Computed values

With rigid-ion Morse (force field), we obtain for Ca6CoNiTi2O12 [#155] a transverse sound velocity vt of the polycrystalline aggregate of 3.801 km/s and a Debye temperature ΘD from the average sound velocity of 548.7 K.
Calculations on L1₂-ordered AgPd3 with MACE-MPA-0 (machine-learned potential) yield a transverse sound velocity vt of the polycrystalline aggregate of 1.971 km/s and a Debye temperature ΘD from the average sound velocity of 261.8 K.
With DFT-PBEsol, we obtain for MgZnAl4S8 [#216] a transverse sound velocity vt of the polycrystalline aggregate of 3.681 km/s and a Debye temperature ΘD from the average sound velocity of 465.5 K.
With SevenNet-l3i5 (machine-learned potential), we obtain for PdPtGe2 [#31] a transverse sound velocity vt of the polycrystalline aggregate of 1.498 km/s and a Debye temperature ΘD from the average sound velocity of 197.2 K.
With rigid-ion Morse (force field), we obtain for MnCoSn2O6 [#146] (remark: not the ground state) a transverse sound velocity vt of the polycrystalline aggregate of 3.793 km/s and a Debye temperature ΘD from the average sound velocity of 556.4 K.
With MACE-MPA-0 (machine-learned potential), we obtain for MgCdZn3O5 [#8] a transverse sound velocity vt of the polycrystalline aggregate of 2.611 km/s and a Debye temperature ΘD from the average sound velocity of 370.6 K.
With MACE-MPA-0 (machine-learned potential), we obtain for Mg2Zn5CdO8 [#1] a transverse sound velocity vt of the polycrystalline aggregate of 2.676 km/s and a Debye temperature ΘD from the average sound velocity of 383.1 K.
With MACE-MPA-0 (machine-learned potential), we obtain for Al2In2Sb3N [Cmm2] a transverse sound velocity vt of the polycrystalline aggregate of 1.729 km/s and a Debye temperature ΘD from the average sound velocity of 194.9 K.
With DFT-PBEsol, we obtain for GaAl2B5N8 [#6] a transverse sound velocity vt of the polycrystalline aggregate of 6.658 km/s and a Debye temperature ΘD from the average sound velocity of 1115 K.
Calculations on Ta12GaGe3 [#202] with MACE-MPA-0 (machine-learned potential) yield a transverse sound velocity vt of the polycrystalline aggregate of 2.289 km/s and a Debye temperature ΘD from the average sound velocity of 298.4 K.
With EAM (force field), we obtain for Fe2NiAl3 [#164] a transverse sound velocity vt of the polycrystalline aggregate of 2.575 km/s and a Debye temperature ΘD from the average sound velocity of 360.8 K.
Calculations on In4PN3 [P-43m] with PET-MAD-S 1.6 (machine-learned potential) yield a transverse sound velocity vt of the polycrystalline aggregate of 2.633 km/s and a Debye temperature ΘD from the average sound velocity of 336.8 K.
With EAM (force field), we obtain for MoW2Al [#44] a transverse sound velocity vt of the polycrystalline aggregate of 2.710 km/s and a Debye temperature ΘD from the average sound velocity of 356.5 K.
With SevenNet-0 (machine-learned potential), we obtain for Zn3CdSe4O12 [#2] a transverse sound velocity vt of the polycrystalline aggregate of 2.151 km/s and a Debye temperature ΘD from the average sound velocity of 308.8 K.
With PET-MAD-S 1.6 (machine-learned potential), we obtain for ZrHf5C3N3 [#8] a transverse sound velocity vt of the polycrystalline aggregate of 3.673 km/s and a Debye temperature ΘD from the average sound velocity of 524.9 K.
Calculations on Sr3Ca3Au2ZnHg [#38] with PET-OMAD-S (machine-learned potential) yield a transverse sound velocity vt of the polycrystalline aggregate of 1.573 km/s and a Debye temperature ΘD from the average sound velocity of 168.6 K.